Simulation summary

When a surface Ru atom (bonded to H, 6 Al and 4 Ru, and to P of the adsorbate; 0.1 Å above the adsorbate-free surface's top heavy atom; one of 2 alike) beside reacted PH3 (split into HP (on Ru) and 2 × H (on Ru)) on clean RuAl(110) slab (coverage = 1.00/nm2) is calculated with RPBE ΔSCF on r2SCAN+rVV10 geometries (remark: its lab check passed, but had no case like this; other products may be lower), the Ru 3d5/2 relative binding energy (substrate line set to zero) is 0.52 eV.